Calculated properties

DFT-r2SCAN run on monoclinic Ni₅PdS₄(101̄) surface (C2), NSP calculation finished: specific surface energy = 0.91 J/m^2
r²SCAN+rVV10 run on tetragonal Mg₂Pd₂GeTe(001) surface (P4̄m2) finished: specific surface energy = 0.92 J/m^2